Simulation summary

At the B3PW91 level, orthorhombic SnO (Pmn2₁, orthorhombic) (+6.75% shear deformation between [100] and [001]) shows a theoretical lowest direct bandgap of 3.228 eV. In experiments on unstrained SnO (P4/nmm), the smallest direct gap is 2.27 eV.

According to HSE06, orthorhombic Al₄Ga₄P₅As₃ (Pmm2, orthorhombic) (at 2 gigapascals) has a theoretical lowest direct bandgap of 2.171 eV and a median energy of optical excitations of 5.343 eV.

At the PBE0 level, chalcopyrite GaCuTe₂ (uniaxial [100] strain of +3%) shows a theoretical lowest direct bandgap of 1.840 eV. In the lab, GaCuTe2 (I-42d) shows a band gap of 1.24 eV (300 K, p-type).

At the DD-RSH-CAM level, orthorhombic Ag₂AsOF₅ (Imm2, orthorhombic) ((001) biaxial strain, ε = +1%) shows a theoretical lowest direct bandgap of 6.508 eV and a median energy of optical excitations of 16.39 eV.

According to RS-DDH, RaCaScNbO6 (F-43m) has a theoretical lowest direct bandgap of 4.614 eV.

At the HSE12 level, S2As2O9 (P21/c) (at 1.5 GPa) shows a theoretical lowest direct bandgap of 6.568 eV and a reciprocal of the direction-averaged inverse hole effective mass of 1.864 m₀.

According to LMBJ, tetragonal WCaSe₄ (I4₁/a, tetragonal) has a theoretical lowest direct bandgap of 0.877 eV.

According to HSE06, monoclinic AlCd₂AgSe₄ (Cm, monoclinic) (uniaxial [100] strain of -1.5%) has a theoretical lowest direct bandgap of 1.262 eV, an E_strain of 0.933 meV atom⁻¹ and a stress along the uniaxial loading direction (positive for tension) of -0.699 GPa.

At the rVV10 level, Zr5SSe9 (P3m1) shows a theoretical lowest direct bandgap of 0.824 eV.

At the PBEsol level, trigonal CdMgS₂ (P3m1, trigonal) (fixed MgZnS₂ cell) shows a theoretical lowest direct bandgap of 2.228 eV.

At the HSE06 level, rhombohedral SrCs₂S₂O₈ (R3̄m, rhombohedral) shows a theoretical lowest direct bandgap of 7.463 eV.

According to HISS+SOC, distorted-rutile NbO₂ (I4₁/a, tetragonal) has a theoretical lowest direct bandgap of 2.083 eV.